Compound	Symmetry	Method	Adsorption energy of whole H2O in r2SCAN [eV]
(111) Y2Ni7Pt48Zn7 surface	Fm-3m	DFT-r2SCAN	-1.05
(001) Ta33Zn7 surface	P2_1/m	DFT-r2SCAN	-0.39